Computed values

intermetallic Ta5Rh in Cmmm | DFT-PBEsol | elastic Debye temperature 284.9 K
nickel gold silver antimonide Ni2AuAgSb4 in P2/m | DFT-PBEsol | elastic Debye temperature 224.6 K
intermetallic TaRh in Pmma | SevenNet-l3i5 (machine-learned potential) | elastic Debye temperature 214.1 K
LiCoC2O6 in R-3 | DFT-PBEsol | elastic Debye temperature 652.5 K
palladium indium tin antimonide Pd4InSn2Sb in Pmm2 | DFT-PBEsol | elastic Debye temperature 221.0 K
intermetallic La4Al3In in C2/m | DFT-r2SCAN | elastic Debye temperature 268.8 K
intermetallic PtCu5 in P2/m | DFT-HSE06 | elastic Debye temperature 309.3 K
intermetallic FeAg3 in Pm-3m | DFT-PBEsol (remark: not the ground state) | elastic Debye temperature 177.9 K
barium gallium hafnium oxide BaGa2HfO6 in R-3 | DFT-r2SCAN | elastic Debye temperature 379.6 K
intermetallic TiZnGa2 in P4/mmm | DFT-r2SCAN | elastic Debye temperature 439.6 K
Ag2Se in Cmcm | DFT-PBEsol | elastic Debye temperature 135.3 K; vs expt.: Ag2Se (P212121): Debye temperature 141 K (298 K)
VGe2 (vanadium digermanide) in Pnma | DFT-r2SCAN | elastic Debye temperature 481.0 K